Ba2Sb3 (P21/c), 121Sb Mössbauer spectrum
functional: r²SCAN+rVV10
site-averaged isomer shift δIS (rel. to InSb): -0.57 mm/s

CsYTiSe4 (P21/m)
functional: r²SCAN+rVV10
average atomic basin volume of cesium from Bader analysis: 39.5 Å³
average atomic basin volume of yttrium from Bader analysis: 15.9 Å³
average atomic basin volume of titanium from Bader analysis: 10.6 Å³
average atomic basin volume of selenium from Bader analysis: 37.8 Å³

Y2Ag (Cmcm)
functional: r²SCAN
hyperbolic window width: 0.00 eV
average interband contribution to Im(ε) in the 800–2500 nm range: 34

barium metatantalate (P4/mmm)
functional: r²SCAN
Ta NQCC (absolute value): 336 MHz
highest nuclear quadrupole resonance frequency of tantalum: 72.0 MHz

RhVSe4 (Cm)
functional: r²SCAN+rVV10
density of states at the Fermi level: 0.13 per eV per atom

TlAgTcCl6 (P-31c)
functional: r²SCAN+rVV10
hull distance: 65 meV atom⁻¹
cohesive energy of the solid: 3.23 eV/atom
mass density: 4.12 g/cm^3
formation energy per atom including spin-orbit coupling: -0.984 eV/atom

MgHfCoPt (F-43m)
functional: r²SCAN
plasma energy ħω_p: 4.05 eV
RMS Fermi velocity: 5.74 ×10⁵ m/s
resistivity–mean free path product (ρλ): 18.0 ×10⁻¹⁶ Ω m²

K6HgBr8 (R-3)
functional: r²SCAN+rVV10
average atomic basin volume of potassium from Bader analysis: 21.5 Å³
average atomic basin volume of mercury from Bader analysis: 21.2 Å³
average atomic basin volume of bromine from Bader analysis: 41.0 Å³